Simulation summary

HSE gives YB2C (Pmma) (on the lattice of UB2C) a DOS within ~0.2 eV of EF of 0.186 states/eV per atom.
TASK gives Cd₃Zn₂Se₃Te₂ (Cm) (uniaxial strain ∥ [100]: -1.5%) a calculated minimum direct band gap of 1.764 eV.
GGA-PBEsol gives Ti3In5 (Cmmm) a θD from the mean sound velocity of 319.8 K.
HSE06+D3(BJ) gives CuOF (Pna2₁) (remark: doubtful) a calculated E_gap of 1.20 eV.
vdW-DF2 gives PtNiAl₂ (Pm3̄m) (remark: doubtful: it includes the strain energy of another functional's geometry) an enthalpy of formation of -0.74 eV per atom.
GGA-PBEsol predicts that ScNi2 (Fd-3m) (+1% uniaxial strain along [001]) has a DOS within ~0.2 eV of EF of 0.725 states/eV per atom, an E(ε) − E(0) of 0.580 meV/atom and a uniaxial stress (tension positive) of 1.406 GPa.
PET-OMat-S (machine-learned potential) gives MoInO₄ (P3̄m1) a C44 of 12.32 GPa, a Poisson's ratio (Voigt–Reuss–Hill average) of 0.288, an isotropic aggregate VP of 3.640 km/s, a transverse acoustic velocity vT in polycrystalline form of 1.986 km/s and a θD from the mean sound velocity of 247.4 K.
HSE predicts that CrFeH (Pmma) (+1.5% biaxial strain parallel to (100), zero out-of-plane strain) has a calculated E_gap of 0.00 eV.
mBEEF predicts that IrCo₃Ag (R3m) has a DOS within ~0.2 eV of EF of 0.845 states/eV per atom, a degree of spin polarisation around EF of -55.46 % and a maximum atom-resolved spin moment of 1.992 μB.
r²SCAN predicts that Ba₃NbFe₂S₉ (P3̄m1) has an atomic volume of 22.2 A^3/atom.
LDA gives Pd₂AuIn (P4/mmm) a DOS within ~0.2 eV of EF of 0.170 states/eV per atom and a mean Fermi velocity ⟨vF⟩ of 6.552 10⁵ m/s.
GGA-PBEsol gives Au (Cmcm) a transverse acoustic velocity vT in polycrystalline form of 1.213 km/s and a θD from the mean sound velocity of 159.3 K. In the lab, Au (fcc, Fm-3m) shows a Debye temperature of 170 K. In the lab, Au (phase not stated) shows a transverse speed of sound of 1.2 km/s (293 K, isotropic solid).
PET-OMat-S (machine-learned potential) predicts that CoCuAl₅ (R3m) has an enthalpy of formation of -0.14 eV per atom.
HSE gives MgZnSSe (Pm) (+1.6% biaxial strain in the (001) plane) a calculated E_gap of 3.11 eV.
r2SCAN+rVV10 predicts that Ni₅GeS₂ (I4/mmm) has a DOS within ~0.2 eV of EF of 0.594 states/eV per atom.
HSE predicts that LiVPt₂ (P4/mmm) has a calculated E_gap of 0.00 eV.